First-principles data

In3AlSb3As [Pmm2] by PBEsol+D3 (remark: doubtful: the gap is so narrow that the bands may be crossed or inverted) -> calculated band gap 0.04 eV
Ag3TiF7 [R3m] by GW (G0W0 from r2SCAN) -> calculated band gap 3.58 eV
Ga4N3As [Pmm2] by HSE12s -> calculated band gap 0.00 eV
monoclinic Pb2Si2CGe3 [Cm, monoclinic] by HSE -> calculated band gap 0.00 eV
cubic AlN [F-43m, cubic], biaxially strained by +3% in the (001) plane, cell otherwise fixed by DSH -> calculated band gap 5.16 eV; vs experiment: unstrained AlN (zincblende, F-43m): band gap 5.4 eV (0 K)
MgBeCd4Se2Te4 [C2] by HSE -> calculated band gap 1.77 eV
ZnCo3N [Pm-3m] by r2SCAN+rVV10 -> calculated band gap 0.00 eV
monoclinic SnZn [C2/m, monoclinic] by HSE -> calculated band gap 0.00 eV